Simulation summary

- AgCu2GaSe4 (I-42m, No. 121): PBEsol V/N 21.9 Å³ per atom
- InGeTe3 (R-3): rev-vdW-DF2 V/N 31.8 Å³ per atom
- Sc2Mn4SiGeC2 (Amm2): r2SCAN+rVV10 V/N 13.0 Å³ per atom
- As3N5 (C2/c, No. 15), at 20 gigapascals: HSE06 V/N 11.3 Å³ per atom